We ran HSE06 hybrid DFT on monoclinic Zn2As2O7 (zinc pyroarsenate) (space group C2/m) and found that its calculated electronic band gap is 4.2 eV. We ran HSE06 hybrid DFT on KCuTe (space group P63/mmc) and found that its calculated electronic band gap is 1.7 eV. When La24YIn7O48 (space group Cm) is calculated with r2SCANh, the calculated electronic band gap is 4.2 eV. When tetragonal strontium nickel arsenide (SrNi4As2) (space group P42/mnm) is calculated with r2SCAN+rVV10, the calculated electronic band gap is 0.0 eV. When triclinic PbZn16Ge8Si7N32 (space group P1) is calculated with r2SCANh, the calculated electronic band gap is 3.3 eV. We ran HSE06 hybrid DFT on monoclinic Sr3Si2As4 (space group C2/c) and found that its calculated electronic band gap is 1.6 eV. When monoclinic copper cadmium gallium sulfide (CuCdGaS3) (space group Cm) is calculated with an optimally tuned hybrid with spin-orbit coupling, the calculated electronic band gap is 1.7 eV. We ran r2SCAN+rVV10 on monoclinic titanium osmium sulfide (Ti7OsS24) (space group Cm) and found that its calculated electronic band gap is 0.8 eV.